Rb2CdICl3 in Immm, no. 71 by PBE+D3(BJ) (remark: doubtful: the cell and its end members may not have kept one structure) => Rb2CdCl4–Rb2CdI4 mixing energy (I4/mmm endmembers as reference) 54.00 meV atom⁻¹